Computed values

According to r2SCAN+rVV10, the etch step CF3I(g) → CF3 (on 1 Hf and 1 O) + I (on 2 Hf) (CF3I breaking its C-I bond) on bare (-111) surface of monoclinic HfO2 (1.31 nm² slab cell) has a r(I-C) at the TS, bond broken of 2.78 Å and an ω_imag at the TS, lower bound on its absolute value of 271 cm⁻¹.